DFT results

[vdW-DF2] Np3Te4 (I-43d): largest local spin magnetic moment μ_spin = 4.122 μ_B
[DFT (PBEsol)] K2NiF4-type strontium orthotitanate, +1.5% shear strain between [110] and [001] (remark: doubtful): m_e* = 0.59 m_e
[r2SCAN meta-GGA] Cu6GaSb (Pmm2), at 10 GPa: a-axis lattice constant = 4.146 Å, cell length b = 5.329 Å, lattice parameter c = 4.510 Å, density = 9.544 g/cm^3, ⟨d_NN⟩ = 2.532 Å, min. Ga–1NN distance = 2.534 Å
[DFT (PBEsol)] NiCoFe5Mn (Immm): volume = 11.0 Å3/atom
[PET-OMAD-S (machine-learned potential)] Cu2Pt3Mo (P4/mmm), +1% biaxial strain in the (001) plane, other dimensions held: energy relative to the unstrained structure = 3.980 meV per atom, average of the two in-plane principal stresses (tension taken as positive) = 4.518 GPa
[DFT-LDA] GaRe2C (C2/m): DOS near E_F (about ±0.2 eV) = 0.545 states/eV per atom
[r2SCAN meta-GGA] ZrMn4In (F-43m), spins tetrahedral (remark: doubtful): volume = 16.1 Å3/atom
[PET-OMat-S (machine-learned potential)] ScLuS2 (P-3m1): formation enthalpy = -1.87 eV atom⁻¹
[r2SCAN meta-GGA] RuMo2Ti2 (I4/mmm), -2.4% uniaxial strain along [100]: volume = 15.0 Å3/atom
[r2SCAN+D4] C2H4N2S2 (P2_1/c), at 4 GPa (remark: doubtful): m_e* = 1.87 m_e
[DFT (PBEsol)] Li2NaCs2Br5 (P1), +1.5% uniaxial strain along [100] (remark: doubtful: the cell's symmetry or starting geometry may have kept it from a lower structure): mean lateral strain ε_lat = -0.508 %
[PET-OMat-S (machine-learned potential)] InCr6Si (Pm-3), +1% biaxial strain in the (001) plane: volume = 12.9 Å3/atom